## fluorinated bixbyite In2O3(111) with 3.4 bridging F per nm², recoil ejection of O from the surface, 50° off-normal (outward) kick at a random open azimuth to the O with 3 O-In bonds to the surface, height 0.63 Å below the highest atom, 7.463 eV, one trajectory, 1.78 nm² cell, 0 K
r2SCAN molecular dynamics results
magnetic moment within the O's atomic spheres (at 9.05 fs): 0.00 μB
magnetic moment within the O's atomic spheres (at 17.58 fs): 0.00 μB
magnetic moment within the O's atomic spheres (at 26.25 fs): 0.97 μB
magnetic moment within the O's atomic spheres (at 38.73 fs): 1.17 μB
magnetic moment within the O's atomic spheres (at 54.97 fs): 1.32 μB
magnetic moment within the O's atomic spheres (at 84.12 fs): 1.46 μB